Simulation summary

## RbMnC₃N₃ [P2₁/c]
HSE06 results
computed energy gap: 2.1 eV

## Ga₄Pb₄GeS₁₂ [P4̄2₁c]
r²SCAN results
me* in the ab plane: 2.6 m₀
electron effective mass along [001]: 0.70 m₀

## ZrRhPtZn [I-4m2]
r²SCAN results
remark: metallic, and in good metals electrons carry most of the heat
Pugh ratio (K/G): 2.73
longitudinal sound velocity: 4.89 km/s
transverse wave speed cT: 2.43 km/s
average elastic wave velocity vm: 2.72 km/s
Debye characteristic temperature: 323 K
minimum phonon thermal conductivity: 0.86 W m-1 K-1

## VAcAsO₆ [P312]
r2SCAN+U shifted to the HSE06 gap results
refractive index perpendicular to the c axis at 589 nm: 2.06
refractive index along the c axis at 589 nm: 1.99

## YInTe2 [R3m]
HSE06 results
computed energy gap: 0.3 eV

## RhMnZrHf [P4mm]
r²SCAN results
formation energy per atom: -0.5 eV/atom

## Ag₄BaGe₂ [Cmmm]
r²SCAN results
modulus of rigidity: 28.6 GPa
E: 75.1 GPa
Poisson ratio: 0.31
density: 7.88 g/cm3
bulk modulus of elasticity: 67.4 GPa
universal anisotropy index A^U: 0.73

## dichromium boride [C2/m]
r²SCAN results
resistivity–mean free path product along the worst axis: 14.3 ×10⁻¹⁶ Ω m²